First-principles data

Within HSE12s, NbIrGa (#189) is found to have a D(E) averaged from about 0.2 eV below to about 0.2 eV above EF of 0.312 states/eV per atom.